DFT results

| Compound | Symmetry | Functional | Remark | Result |
|---|---|---|---|---|
| dysprosium trichloride | C2/m, No. 12 | hybrid DFT (HSE06) | 4f levels left out | calculated Eg^dir 6.09 eV |
| KB₂C₄ | Amm2, No. 38 | DFT (r2SCAN) | - | volume per atom 13.7 Å³ per atom |
| Sr2Rh5B4 | Fmmm | anisotropic Eliashberg theory in PBEsol | - | superconducting transition temperature from anisotropic Eliashberg theory 6.5 K |
| InAlSi2Te6 | R3 | r²SCAN+rVV10 | - | effective hole mass mh* along the direction of largest mass 1.65 m_0; VB1–VB2 splitting at the VBM 0.40 eV; minimum energy separation to the next conduction band for states near the CBM 0.60 eV; minimum splitting between the top two valence bands near the VBM 0.00 eV; electron Fermi surface complexity factor 7.9 |